DFT results

Y2Pd6B in P4/mmm, neutral v_Pd (14-fold site), 36-atom cell, chemical potentials of the pure elements | r2SCAN+SOC (remark: doubtful: it includes the strain energy of another functional's geometry) | E_f: 0.91 eV
Ba2Zn4InGe3 in P-4m2, neutral v_Zn (site 1 of 3), 30-atom supercell | r2SCAN+SOC | DOS near EF (about ±0.4 eV): 0.314 states/eV per atom
rutile-type IrO2(100) surface, film thickness 9.0 Å | DFT-PBEsol | average distance from each atom to its closest neighbor: 1.951 angstrom | height difference between the highest and lowest nuclei in the film: 8.695 angstrom | shortest interatomic distance: 1.939 angstrom
WFe2Al in P4/mmm, Ga_Al, 1 out of 8 | DFT-PBEsol | DOS near EF (about ±0.4 eV): 0.889 states/eV per atom | DOS spin polarization near EF: 33.48 % | net μ_spin per cell: 6.659 Bohr magnetons | largest local magnetic moment (spin contribution): 0.439 Bohr magnetons